First-principles data

Within hybrid DFT (HSE06), IrSbSe4 in #12 is found to have a theoretical single-layer band gap of 1.32 eV.

Within DFT (r2SCAN), the (0001) face of palmierite-type Sr3V2O8 (outermost layer Sr, subsurface 3 O) is found to have an outward displacement of the outermost Sr atoms relative to the slab centre of -0.19 Å.

An oxygen-on-nitrogen antisite defect in Ti3O3N2 in #8 (2a site (0.82, 0, 0.06), in equilibrium with the host's decomposition products) was studied in r²SCAN with HSE06 band edges (remark: further charges may be stable), where its defect formation energy ΔHD,q (q = +1, EF = EV) equals -2.42 eV.

Within DFT (r2SCAN), the (110) face of CeCr4Al8 in #139 (outermost layer half a layer of Cr, subsurface 2 Al) is found to have a sphere-integrated magnetic moment of the topmost chromium atoms of 3.44 μ_B and a sphere-integrated magnetic moment of the topmost cerium atoms of 0.87 μ_B.